Calculated properties

Calculations on a Re substitutional on C (ReC) in 3C-silicon carbide in F-43m (charge +1, 2 unpaired electrons, Re relaxed off the site, no free-carrier scattering, 1e20 defects/cm³) with r2SCAN + T-matrix and Boltzmann transport (remark: this method missed its lab check on dopants that give free carriers; the defect's scattering is probably a little low; leaves out scattering by the defect's spin or reorientation) yield a mean phonon-defect scattering rate (2 THz) of 5.3 ns⁻¹, a mean phonon-defect scattering rate (3 THz) of 160 ns⁻¹, a mean phonon-defect scattering rate (4 THz) of 620 ns⁻¹, a mean phonon-defect scattering rate (6 THz) of 85 ns⁻¹, a mean phonon-defect scattering rate (8 THz) of 170 ns⁻¹ and a mean phonon-defect scattering rate (12 THz) of 150 ns⁻¹.